crystal  symmetry  case  functional  remark  isotropic ⁷³Ge hyperfine constant [MHz]  anisotropic ⁷³Ge hyperfine coupling constant b (A∥ = a + 2b) [MHz]
diamond-cubic Ge  Fd-3m  Bi on Ge's site next to P on Ge's site, at the measured lattice, charge +1, spin 1/2, about Cs symmetry, nucleus: Ge with 4 Ge at 2.43 to 2.44 Å, 3.76 Å from the atom with the most spin, mean of 2 alike  DD-PBE0 on HSE06 geometries  this charge is never the stable one; rough, as it's sensitive to the k-mesh; the isotropic part lacks core polarization  -11.5  -0.25
quartz-type germanium dioxide  -  substitutional P on the Ge site next to substitutional Y on the Ge site, charge +1, spin 1/2, about C1 symmetry, nucleus: Ge with 4 O at 1.74 Å, 3.68 Å from the atom with the most spin  HSE06  a lower, rearranged state exists; the isotropic part lacks core polarization  0.62  -0.05